DFT results

Formula	Symmetry	System	Theory	Remark	Result
SnPbSeTe	P4/mmm, #123	+1.5% biaxial strain in the (001) plane	DFT (PBE)	-	energy relative to the unstrained cell 4.611 meV/atom; mean in-plane stress, positive in tension 1.591 GPa
Al2PAs	R3m, #160	+1% biaxial strain in the (0001) plane	SevenNet-l3i5 (machine-learned potential)	-	energy relative to the unstrained cell 2.166 meV/atom; mean in-plane stress, positive in tension 1.576 GPa
ZnMgO2	P-4m2, #115	+5.4% shear strain between [110] and [001]	rigid-ion Morse (force field)	-	energy relative to the unstrained cell 6.799 meV/atom; shear stress 3.421 GPa
Al2InAs3	P3m1, #156	+0.8% uniaxial strain along [0001]	GFN1-xTB (tight binding)	-	energy relative to the unstrained cell 0.338 meV/atom; uniaxial stress, positive in tension 0.552 GPa
h-BN	P63/mmc	-1.6% uniaxial strain along [0001]	rev-vdW-DF2	-	energy relative to the unstrained cell 0.424 meV/atom; uniaxial stress, positive in tension -0.637 GPa
VTi2HfO8	P2, #3	+1.6% biaxial strain in the (010) plane, other dimensions held	MACE-MPA-0 (machine-learned potential)	-	energy relative to the unstrained cell 7.955 meV/atom; mean in-plane stress, positive in tension 7.041 GPa
MoW3O12	Pmm2, #25	+3% uniaxial strain along [010]	HSE06 hybrid DFT	doubtful: it includes the strain energy of another functional's geometry	energy relative to the unstrained cell 14.13 meV/atom
Zn10SSe8Te	Cm, #8	-2% biaxial strain in the (001) plane	Stillinger-Weber (force field)	-	energy relative to the unstrained cell 7.218 meV/atom; mean in-plane stress, positive in tension -2.561 GPa
ZnMgSe2	R-3m, #166	+2% uniaxial strain along [0001], other dimensions held	DFT (PBE)	-	energy relative to the unstrained cell 2.854 meV/atom; uniaxial stress, positive in tension 2.359 GPa
purple gold (AuAl2)	-	+1% uniaxial strain along [111]	EAM (force field)	-	energy relative to the unstrained cell -0.754 meV/atom; uniaxial stress, positive in tension -1.181 GPa
Zn5Hg2S6Te	R3m, #160	+2% biaxial strain in the (0001) plane	Stillinger-Weber (force field)	-	energy relative to the unstrained cell 9.263 meV/atom; mean in-plane stress, positive in tension 3.203 GPa
Al2GaB3N6	Cm, #8	-0.75% uniaxial strain along [010]	PBE+D3(BJ)	-	energy relative to the unstrained cell 1.033 meV/atom; uniaxial stress, positive in tension -4.700 GPa